Calculated properties

| Crystal | Space group | Functional | Remark | Result |
|---|---|---|---|---|
| BaCa5HfO8 | Immm | GGA-PBEsol | doubtful | reciprocal of the direction-averaged inverse hole effective mass 0.964 m_e |
| PbZn3Se3Te | P3m1 | BEEF-vdW | - | reciprocal of the direction-averaged inverse hole effective mass 0.389 m_e; second-order elastic constant C11 67.77 GPa; second-order elastic constant C12 27.50 GPa; second-order elastic constant C13 19.82 GPa; second-order elastic constant C33 68.65 GPa |
| Na3ReO4 | I-42m | GGA-PBEsol | doubtful | reciprocal of the direction-averaged inverse hole effective mass 5.519 m_e |
| Rb6Au2IBr3 | C2 | r²SCAN | doubtful | reciprocal of the direction-averaged inverse hole effective mass 2.449 m_e |
| In2Al5P4As3 | R3m | r²SCAN | - | reciprocal of the direction-averaged inverse hole effective mass 0.324 m_e |
| HgZn4S4Se | Imm2 | GGA-PBEsol | - | reciprocal of the direction-averaged inverse hole effective mass 0.290 m_e; G_H 28.39 GPa; E_VRH 75.25 GPa; ν_H 0.325; isotropic aggregate V_P 4.547 km s⁻¹ |
| Mg3Al2O6 | R3m | DFT-LDA | - | reciprocal of the direction-averaged inverse hole effective mass 3.036 m_e |
| AlB2P2Sb | P3m1 | r²SCAN | - | reciprocal of the direction-averaged inverse hole effective mass 0.277 m_e |
| Rb4I3BrF4 | Amm2 | GGA-PBEsol | - | reciprocal of the direction-averaged inverse hole effective mass 1.249 m_e; G_H 6.07 GPa; E_VRH 16.50 GPa; Γ-point frequency of the computational cell's topmost phonon branch 276.1 cm^-1; E_mix (ref. RbBrF and RbIF, both I4/mmm) -4.084 meV atom⁻¹; ν_H 0.359 |
| CsRb2Au3P2 | R-3m | PBEsol+D3 | - | reciprocal of the direction-averaged inverse hole effective mass 0.636 m_e |
| CsCuCdTe2 | Cmme | r²SCAN | - | reciprocal of the direction-averaged inverse hole effective mass 0.813 m_e |
| CuIn4AlSe8 | P-42m | r2SCAN+D3(BJ)-ATM | doubtful | reciprocal of the direction-averaged inverse hole effective mass 1.577 m_e |
| Cd2Mg3S3Se2 | R3m | MS0 | - | reciprocal of the direction-averaged inverse hole effective mass 0.504 m_e |
| CuTaN2 | R-3m | rSCAN | - | reciprocal of the direction-averaged inverse hole effective mass 0.779 m_e |
| NaZnSeH | R-3m | rev-vdW-DF2 | - | reciprocal of the direction-averaged inverse hole effective mass 0.581 m_e |
| LiScPtSn | F-43m | r²SCAN | - | reciprocal of the direction-averaged inverse hole effective mass 0.319 m_e |
| ZnCd2HgS4 | P-42m | GLLB-SC | - | reciprocal of the direction-averaged inverse hole effective mass 0.375 m_e |
| ScAgS2 | C2 | DFT-LDA | - | reciprocal of the direction-averaged inverse hole effective mass 0.599 m_e |
| Cu2CrS4 | I-42m | rev-vdW-DF2+U | - | reciprocal of the direction-averaged inverse hole effective mass 0.745 m_e |
| KCd2InSe2S2 | Fmm2 | r2SCAN+D3(BJ) | - | reciprocal of the direction-averaged inverse hole effective mass 0.549 m_e |
| stannite-type Ag2ZnGeS4 | - | r²SCAN | - | reciprocal of the direction-averaged inverse hole effective mass 0.399 m_e |
| Mg4HgSe2Te3 | Imm2 | r²SCAN | - | reciprocal of the direction-averaged inverse hole effective mass 0.482 m_e |
| Zn6Se5S | P31m | GGA-PBEsol | - | reciprocal of the direction-averaged inverse hole effective mass 0.288 m_e; G_H 29.05 GPa; E_VRH 76.13 GPa; Γ-point frequency of the computational cell's topmost phonon branch 301.7 cm^-1; E_mix (ref. ZnS and ZnSe, both P63mc) 3.016 meV atom⁻¹; ν_H 0.310 |
| LaCoPoO6 | P312 | WC | doubtful | reciprocal of the direction-averaged inverse hole effective mass 3.020 m_e |